{"formula": "GdPd2In", "sg": "Fm-3m, No. 225", "case": "Y dopant on a Gd site (Y_Gd), 1 in 8", "xc": "PET-OMat-S (machine-learned potential)", "substitutional energy [eV]": -0.18}
{"formula": "CrCuAl", "sg": "P4/nmm", "case": "Zn substituting for Al, 1 in 8", "xc": "optB86b-vdW", "remark": "doubtful: it includes the strain energy of another functional's geometry", "substitutional energy [eV]": 0.65}